Simulation summary

(100)-oriented tetragonal PdRb₂H₄ surface (P4₂/mnm), film 11.6 angstroms in thickness by r²SCAN+D3(BJ) => surface formation energy 0.28 J m-2
(100)-oriented tetragonal NiCoMn₂ surface (I4̄m2), film 3.5 angstroms in thickness by r²SCAN => surface formation energy 1.59 J m-2
triclinic VSe₂N₃Cl₂ (P1̄) by r²SCAN (remark: doubtful: it includes the strain energy of another functional's geometry) => ΔEf -0.20 eV/atom
ScInCrF6 (C2), (100) surface, 8.7 Å film by r²SCAN+rVV10 => ionization potential 5.22 eV
Y2HfO5 (Cmcm), (001) surface, 16.1 Å film by LDA (remark: doubtful: it includes the strain energy of another functional's geometry) => surface formation energy 1.53 J m-2
(112̄0)-oriented trigonal Ir₂RuSi₂ surface (P3̄m1), film 11.9 angstroms in thickness by MACE-MPA-0 (machine-learned potential) => surface formation energy 2.27 J m-2
monoclinic Al₅Ag₃ (P2/m), neutral antisite Al on the Ag sublattice (Al(Ag)) (next to 5 Ag and 7 Al), periodic cell with 32 atoms by r²SCAN => avg. 1NN radial relaxation around the defect (+ outward, − inward) -0.004 Å, maximum host-atom displacement Δr_max 0.098 Å
beta-Ge3N4 (P63/m) by PBEsol => theoretical energy band gap 2.13 eV
monoclinic Ge₃S₂I₂ (C2/m), two-dimensional crystal, number of layers: 1 by r²SCAN => ionization potential 5.40 eV
rhombohedral Ni₂PdCa (R3̄m), neutral Ca-site vacancy (V(Ca)) (6-fold site), vs. pure elements, 36 atoms/cell by r²SCAN+rVV10 (remark: doubtful: it includes the strain energy of another functional's geometry) => defect formation energy 3.81 eV
orthorhombic Co₂Y₅Si (Fmmm), Fe substitutional on Co (Fe(Co)) (site 1 of 2), site fraction 1/8 by r²SCAN => ⟨dNN⟩ at the dopant site 2.246 Å
rhombohedral ordered Cd₀.₂₅Hg₀.₇₅Se₀.₇₅Te₀.₂₅ (R3m), S substitutional on Te (S(Te)), site fraction 1/4 by r²SCAN+rVV10 => theoretical electronic gap between occupied and empty levels 0.000 eV